Computed values

MACE-MPA-0 (machine-learned potential) predicts that neutral Snᵢ in stannous chloride (SnCl₂) in C2/m (27-atom cell, Cl-rich) (remark: doubtful: it includes the strain energy of another functional's geometry) has a defect formation energy of 5.12 eV.

r2SCAN+SOC predicts that neutral V_Hg in La-Pd-Hg compound LaPdHg in P31m (27-atom cell, from the pure elements) (remark: doubtful: it includes the strain energy of another functional's geometry) has a defect formation energy of 1.80 eV.

HSE06 gives neutral Mo_Ta (next to 8 W) in Ta-W-Mo compound Ta₃W₃Mo₂ in P-1 (32-atom cell, from the pure elements) (remark: doubtful: it includes the strain energy of another functional's geometry) a defect formation energy of 0.23 eV.

r2SCAN predicts that neutral V_Pd (4-fold site) in lanthanum palladium silver phosphide La₂Pd₃AgP₄ in P-4m2 (40-atom cell, from the pure elements) has a defect formation energy of 1.19 eV.

PET-OMAD-S (machine-learned potential) gives neutral V_Te (next to 2 Hg and 2 Zn) in magnesium mercury zinc telluride Mg₂HgZn₂Te₅ in Imm2 (30-atom cell, from the pure elements) a defect formation energy of 1.74 eV.

HSE06 gives a neutral Au vacancy in Pd9Au2Ag in P4/mmm (24-atom cell, from the pure elements) (remark: doubtful: it includes the strain energy of another functional's geometry) a defect formation energy of 1.57 eV.

HSE06 gives neutral Y_Sc in yttrium scandium aluminum nitride YScAl₂N₄ in C2/m (32-atom cell, from the pure elements) (remark: doubtful: it includes the strain energy of another functional's geometry) a defect formation energy of 1.19 eV.

HSE06 gives a neutral H interstitial in SrZn3Ga9 in P-1 (26-atom cell, from the pure elements) (remark: doubtful: it includes the strain energy of another functional's geometry) a defect formation energy of 0.46 eV.

r2SCAN predicts that neutral S_Cu in copper disulfide (CuS₂) in R-3m (24-atom cell, Cu-rich) has a defect formation energy of 3.10 eV.

PET-OMat-S (machine-learned potential) gives neutral V_Mo in Rb₂MoBr₅I in I4mm (36-atom cell, from the pure elements) a defect formation energy of 2.59 eV.

PBEsol gives neutral Fe_Al in Ti₂FeIr₂CuAl₂ in P-4m2 (32-atom cell, from the pure elements) a defect formation energy of 2.00 eV.

vdW-DF-cx predicts that a neutral Pd vacancy (next to 10 Mg) in SrMg9Pd3 in P-1 (26-atom cell, from the pure elements) (remark: doubtful: it includes the strain energy of another functional's geometry) has a defect formation energy of 2.32 eV.

PBEsol predicts that neutral V_Br (4-fold site) in sodium cadmium bromide Na₂CdBr₄ in Cmmm (28-atom cell, from the pure elements) has a defect formation energy of 3.30 eV.

r2SCAN gives neutral V_Cl in PbFCl-type calcium hydride chloride (48-atom cell, from the pure elements) a defect formation energy of 4.67 eV.

MACE-MPA-0 (machine-learned potential) predicts that a neutral Ga vacancy in VNi2Ga in P63/mmc (32-atom cell, from the pure elements) has a defect formation energy of 2.34 eV.

r2SCAN gives a neutral Pt vacancy (next to 4 Cu and 8 Pt) in Pt6CuIn in P4/mmm (32-atom cell, from the pure elements) a defect formation energy of 1.58 eV.